Calculated properties

When ordered In0.2Ga0.8P (R3m) is calculated with DFT (PBEsol) (remark: doubtful), the ε_∞ (isotropic average) is 10.89, the orientation-averaged phonon thermal conductivity at 300 K is 39.37 W m⁻¹ K⁻¹, the κ_lat ⊥ c at 300 K is 45.77 W m⁻¹ K⁻¹, the lattice thermal conductivity κ_L along c at 300 K is 26.58 W m⁻¹ K⁻¹, the isotopically pure lattice thermal conductivity κ_pure at 300 K, averaged over x, y and z is 41.74 W m⁻¹ K⁻¹ and the static refractive index n(0) averaged over directions is 3.299. We ran DFT (PBEsol) on Rb2MgI4 (I4/mmm) and found that its ε_∞ (isotropic average) is 3.448, its static refractive index n(0) averaged over directions is 1.857 and its optical anisotropy Δn (n_e − n_o) is -0.035. In experiments on unstrained CdS (P63mc), the electronic permittivity is 5.23. In experiments on unstrained CdS (phase not stated), the refractive index is 2.51 (at 589 nm, hexagonal form). We ran r2SCAN+D4 on CdS (P42/mnm) (under uniaxial strain of -1.2% in the [110] direction) and found that its ε_∞ (isotropic average) is 5.173 and its static refractive index n(0) averaged over directions is 2.274. We ran DFT (PBEsol) on Ga2MgSe4 (P-42m) (remark: doubtful) and found that its ε_∞ (isotropic average) is 6.976 and its static refractive index n(0) averaged over directions is 2.641. When GaAl4P4N (P1) is calculated with r2SCAN meta-GGA, the ε_∞ (isotropic average) is 7.700 and the static refractive index n(0) averaged over directions is 2.775. We ran r2SCAN+D3(BJ) on SnC (P42/mnm) and found that its ε_∞ (isotropic average) is 8.770 and its static refractive index n(0) averaged over directions is 2.962. We ran DFT (PBEsol) on Ca2SbF (Pmmn) (remark: doubtful: two programs disagree under PBEsol) and found that its ε_∞ (isotropic average) is 8.017 and its static refractive index n(0) averaged over directions is 2.831. We ran r2SCAN+D3(BJ)-ATM on ScRbC2S6 (R-3) and found that its ε_∞ (isotropic average) is 4.757 and its static refractive index n(0) averaged over directions is 2.181. When Cu6AsN (Fm-3m) is calculated with AM05 (remark: doubtful), the ε_∞ (isotropic average) is 10.10 and the static refractive index n(0) averaged over directions is 3.179. When TlK2PO4 (I-42m) is calculated with HLE16, the ε_∞ (isotropic average) is 2.489, the static refractive index n(0) averaged over directions is 1.578 and the optical anisotropy Δn (n_e − n_o) is 0.074. When TaSr3N3 (Cmcm) is calculated with SG4 (remark: doubtful), the ε_∞ (isotropic average) is 7.669 and the static refractive index n(0) averaged over directions is 2.769. We ran DFT (PBEsol) on ScAsO4 (Cmmm) (remark: doubtful) and found that its ε_∞ (isotropic average) is 4.867 and its static refractive index n(0) averaged over directions is 2.206. When ordered Mg0.25Cd0.75S (P-43m) is calculated with r2SCAN meta-GGA, the ε_∞ (isotropic average) is 4.948, the static refractive index n(0) averaged over directions is 2.224 and the optical anisotropy Δn (n_e − n_o) is 0.000. When Cs2AgAs (Cmcm) (+4.5% biaxial strain in the (001) plane, other dimensions held) is calculated with r2SCAN+D4 (remark: doubtful), the ε_∞ (isotropic average) is 6.019 and the static refractive index n(0) averaged over directions is 2.453. When ordered SrSe0.25Te0.5S0.25 (Cmmm) is calculated with DFT (PBEsol), the ε_∞ (isotropic average) is 5.719 and the static refractive index n(0) averaged over directions is 2.391. We ran DFT-LDA on ZnGeO3 (Amm2) (under uniaxial strain of +2.4% in the [010] direction) and found that its ε_∞ (isotropic average) is 3.415 and its static refractive index n(0) averaged over directions is 1.848. We ran r2SCAN meta-GGA on BeZn3Cd2S4Se2 (P1) and found that its ε_∞ (isotropic average) is 5.705 and its static refractive index n(0) averaged over directions is 2.389. When NaKTeBr6 (P312) (under uniaxial strain of +1% in the [11-20] direction) is calculated with DFT (PBEsol), the ε_∞ (isotropic average) is 3.537 and the static refractive index n(0) averaged over directions is 1.881. We ran r2SCAN meta-GGA on Ga2MgTe2Se2 (C2) and found that its ε_∞ (isotropic average) is 6.757 and its static refractive index n(0) averaged over directions is 2.599. When AgBSe2 (Cc) (at 4 GPa) is calculated with DFT (PBEsol) (remark: doubtful), the ε_∞ (isotropic average) is 11.38 and the static refractive index n(0) averaged over directions is 3.373. When InPSTe3 (P1) is calculated with r2SCAN meta-GGA (remark: doubtful), the ε_∞ (isotropic average) is 8.924 and the static refractive index n(0) averaged over directions is 2.987. We ran DFT (PBEsol) on PbCdSe2 (C2/m) (remark: doubtful) and found that its ε_∞ (isotropic average) is 18.15 and its static refractive index n(0) averaged over directions is 4.260. We ran DFT (PBEsol) on SrBa2As2 (P-3m1) (remark: doubtful) and found that its ε_∞ (isotropic average) is 10.13 and its static refractive index n(0) averaged over directions is 3.183. When BaPo (Fm-3m) is calculated with r2SCAN+D4, the ε_∞ (isotropic average) is 6.054, the static refractive index n(0) averaged over directions is 2.460 and the optical anisotropy Δn (n_e − n_o) is 0.000.